Formula & Case & Method & Remark & Shift on doping of the lowest level into which the valence band edge splits [eV] & Spectral weight of the lowest level into which the valence band edge splits [%] & Shift on doping of the second-lowest level into which the valence band edge splits [eV] & Spectral weight of the second-lowest level into which the valence band edge splits [%] \\
\hline
cubic BN (F-43m) with Mg at 6.25% of the B positions and a dopant density of 5.3 × 10²¹ /cm³ & without spin-orbit coupling, periodic arrangement of neutral dopant atoms, undoped bulk r2SCAN cell dimensions & LAK on r2SCAN geometries & not checked against measurements & -1.017 & 20 & 0.351 & 74 \\